{"compound": "InCdBr3", "space_group": "Pnma", "method": "HISS", "calculated band gap [eV]": 2.75}
{"compound": "AgCl5FTe", "space_group": "I4mm, tetragonal", "method": "DFT-HSE06", "remark": "doubtful: it includes the strain energy of another functional's geometry", "formation energy [eV/atom]": -0.65}
{"compound": "Al5Mo", "space_group": "P6322, hexagonal", "system": "sodium substitutional on aluminum (site 1 of 3), 1 in 40", "method": "DFT-r2SCAN", "density of states within about 0.4 eV of the Fermi level [states/eV per atom]": 0.220}
{"compound": "Cd4Mg2SeTe5", "space_group": "Pmm2, orthorhombic", "system": "neutral vacancy on the tellurium sublattice (site 4 of 5), 24-atom cell", "method": "DFT (LDA)", "calculated widest gap near the Fermi level [eV]": 1.023, "calculated gap between filled and empty levels [eV]": 1.023}
{"compound": "rock-salt TiC", "space_group": "Fm-3m", "system": "Ce substituting for Ti, 1 in 16", "method": "SCAN", "remark": "doubtful: it includes the strain energy of another functional's geometry", "substitution energy [eV]": 4.30}
{"compound": "CoMoNi2", "space_group": "I4/mmm, tetragonal", "method": "DFT-PBEsol", "elastic Debye temperature [K]": 508.7}
{"compound": "Hf3S4Se6Ti2", "space_group": "Cm, monoclinic", "method": "DFT-r2SCAN", "remark": "doubtful: it includes the strain energy of another functional's geometry", "formation energy [eV/atom]": -1.54}
{"compound": "(010) Cd2HgS3 surface", "space_group": "Cmc21, orthorhombic", "system": "10.8 Å film", "method": "DFT-r2SCAN", "electron affinity [eV]": 4.56}
{"compound": "(001) K2MoO2S2 surface", "space_group": "C2/c, monoclinic", "system": "4.1 Å film", "method": "DFT-r2SCAN", "electron affinity [eV]": 3.03}
{"compound": "LaOsGe3", "space_group": "I4mm", "system": "(100) surface, 8.8 Å film", "method": "DFT-HSE06", "calculated band gap [eV]": 0.00}
{"compound": "(11-20) PdPt2Sb2 surface", "space_group": "R-3m, rhombohedral", "system": "8.0 Å film", "method": "SG4", "work function [eV]": 4.60}
{"compound": "Ba2O6SnY", "space_group": "Fm-3m, cubic", "system": "fluorine substitutional on oxygen, 1 in 18", "method": "DFT-HSE06", "density of states within about 0.4 eV of the Fermi level [states/eV per atom]": 0.542}
{"compound": "Ga4Se3Te", "space_group": "Pmn21, orthorhombic", "system": "neutral vacancy on the selenium sublattice (site 1 of 3), 32-atom cell", "method": "TM", "calculated widest gap near the Fermi level [eV]": 0.332, "calculated gap between filled and empty levels [eV]": 0.332}
{"compound": "Ba4HIN2", "space_group": "R-3m, rhombohedral", "method": "DD-r2SCANH", "calculated widest gap near the Fermi level [eV]": 2.408, "calculated gap between filled and empty levels [eV]": 2.408}
{"compound": "(010) NbO4Y surface", "space_group": "P2/c, monoclinic", "system": "10.8 Å film", "method": "DFT (LDA)", "ionization energy [eV]": 7.11}
{"compound": "Al2Pd5Y", "space_group": "Fmmm, orthorhombic", "system": "gallium substitutional on aluminum, 1 in 8", "method": "DFT-HSE06", "remark": "doubtful", "density of states within about 0.4 eV of the Fermi level [states/eV per atom]": 0.206}
{"compound": "(010) Si3Ti2V surface", "space_group": "Amm2, orthorhombic", "system": "3.7 Å film", "method": "DFT-PBEsol", "calculated band gap [eV]": 0.00}
{"compound": "LuRh2 Laves phase", "system": "neutral lutetium antisite on the rhodium site, 24-atom cell, Lu-rich", "method": "DFT-PBEsol", "formation energy [eV]": 0.15}
{"compound": "(100) Cu2FePt surface", "space_group": "I-4m2, tetragonal", "system": "3.7 Å film", "method": "DFT-PBEsol", "net magnetic moment [μB/atom]": 0.84}
{"compound": "PtS8Sn2Ti", "space_group": "P-3m1, trigonal", "system": "iodine substitutional on sulfur (site 2 of 4), 1 in 24", "method": "r2SCAN+D3(BJ)", "lattice constant a [Å]": 3.582, "lattice constant c [Å]": 23.31, "mean distance from the doped site to its 3 nearest neighbours [Å]": 2.758, "change in volume per atom [%]": 2.756}
{"compound": "(100) Al5Ti surface", "space_group": "Cmmm, orthorhombic", "system": "7.9 Å film", "method": "DFT-HSE06", "work function [eV]": 4.41}
{"compound": "(100) Al2BP3 surface", "space_group": "Imm2, orthorhombic", "system": "9.0 Å film", "method": "DFT-HSE06", "surface energy [J/m2]": 0.92}
{"compound": "(100) AlBP2 surface", "space_group": "Pmn21, orthorhombic", "system": "5.2 Å film", "method": "r2SCAN+D3(BJ)", "electron affinity [eV]": 4.81}
{"compound": "(110) LaMg8 surface", "space_group": "I4/mmm, tetragonal", "system": "20.3 Å film", "method": "DFT-PBEsol", "surface energy [J/m2]": 0.79}
{"compound": "AgAl3Cu", "space_group": "I4mm, tetragonal", "method": "DFT-PBEsol", "remark": "doubtful", "density of states within about 0.4 eV of the Fermi level [states/eV per atom]": 0.331}
{"compound": "AuCs2Sb", "space_group": "Cmcm, orthorhombic", "system": "neutral vacancy on the antimony sublattice, 32-atom cell", "method": "DFT-PBEsol", "remark": "doubtful: the moment doesn't fit the electron count, so bands are partly filled on this k-mesh", "net spin moment of the cell [μB]": 0.724, "largest spin moment on one atom [μB]": 0.019}
{"compound": "GeNi2Zn2", "system": "slab model of the (10-10) surface, about 14 Å thick (on the ordered crystal's own axes), with Co for the outermost Ni", "method": "DFT-PBEsol", "calculated band gap [eV]": 0.00}
{"compound": "Hf3InTi12", "space_group": "Imm2, orthorhombic", "method": "DFT-r2SCAN", "density [g/cm³]": 6.873, "mean distance to the nearest neighbour [Å]": 2.897, "lattice constant a [Å]": 5.985, "lattice constant b [Å]": 9.510, "lattice constant c [Å]": 10.40, "mean distance from In to its 12 nearest neighbours [Å]": 2.982}
{"compound": "AlAs8Ga3Sr6", "space_group": "P1, triclinic", "method": "PET-OMAD-S+D3(BJ) (machine-learned potential)", "bulk modulus [GPa]": 50}
{"compound": "Pd5Zn", "space_group": "P4/mmm, tetragonal", "method": "DFT-r2SCAN", "density of states within about 0.4 eV of the Fermi level [states/eV per atom]": 1.147}
{"compound": "(110) Co4Mn surface", "space_group": "I4/m, tetragonal", "system": "7.7 Å film", "method": "HSE12", "calculated band gap [eV]": 0.00}
{"compound": "AlTi", "space_group": "Pmma, orthorhombic", "system": "zirconium substitutional on titanium (next to 6 Al and 6 Ti), 1 in 16", "method": "DFT-PBEsol", "density of states within about 0.4 eV of the Fermi level [states/eV per atom]": 0.973}